formula & space group & system & method & remark & magnetic moment per atom [μ_B/atom] \\
\hline
(001) CoPd2 surface & C2/m & 5.9 Å film & hybrid DFT (HSE06) & doubtful: the cells may be in different spin or electronic states, so their differences needn't come from the stated change & 0.94 \\
MoMnIrSi & F-43m & - & DFT (PBEsol) & - & 0.54 \\
HfNb2VN4 & P3m1 & (11-20) surface, 5.9 Å film & DFT (PBEsol) & - & 0.10 \\
(110) BaCoTaO5 surface & C2/c & 10.6 Å film & vdW-DF-C09 & - & 0.50 \\